When a Zn atom (bonded to 4 O at 1.96 to 2.02 Å) in low-density amorphous InGaZnO4 (5.24 g/cm³) (defect-free quenched configuration #4) is calculated with DFT (r2SCAN) (remark: such values missed their lab check; a learned potential made the glass; the sign means little, as η is near 1), the ⁶⁷Zn quadrupolar coupling constant C_Q is 14.0 MHz and the EFG asymmetry parameter η is 0.90.